PBE0 predicts that Cu2HgSnTe4 in I-42m has a calculated smallest direct gap of 1.007 eV.